Computed values

Within r2SCAN meta-GGA, Fe3Rh5 in Cmmm is found to have a bulk modulus of 221 GPa.
Ac6IrO12 in #148 was studied in r2SCAN meta-GGA, where its volume equals 18 Å³/atom.
Within r2SCAN+rVV10, from the optical spectrum, In5Bi3 in #140 is found to have a plasma energy of the free electrons of 4.21 eV.
The (10-10) surface of UIr3B2 in P6/mmm was studied in r2SCAN meta-GGA, where its surface energy equals 2.1 J/m2.
Sb8Te3 in R-3m was studied in r2SCAN+rVV10, where its mean absorption of a small sphere in water from 400 to 700 nm equals 7.2 μm² per μm³.
Within HSE06 hybrid DFT, Y3AlO6 in Cmc21 is found to have a static permittivity of 13.
Cs2KMoBr6 in #225 was studied in r2SCAN+U+rVV10, where its volume equals 36 Å³/atom.
CrP2O7 in P21 was studied in r2SCAN+U, where its largest longitudinal piezoelectric strain coefficient equals 3.2 pC/N, its largest longitudinal piezoelectric stress coefficient equals 0.38 C/m², its largest transverse coefficient e31,f of a clamped film equals 0.42 C/m², its hydrostatic piezoelectric coefficient equals 2.4 pC/N, its least principal strain coefficient in a field along the polar axis equals -3.0 pC/N and its largest piezoelectric shear coefficient equals 7.6 pC/N.
La3InTe6 in #11 was studied in r2SCAN+rVV10, where its energy of formation equals -1.5 eV/atom.
Within r2SCAN+rVV10, the (001) surface of Sb3Te in Cmcm is found to have a work function of 4.2 eV.
Within r2SCAN meta-GGA, MnFe2Co3 in #164 is found to have a density of 8.27 g/cm³, an energy above competing phases of 0 meV/atom, a cohesive energy of 4.68 eV/atom and a states at Fermi level of 0.15 per eV per atom.
NaInSn2 in #19 was studied in HSE06 hybrid DFT, where its calculated least direct gap equals 0.83 eV.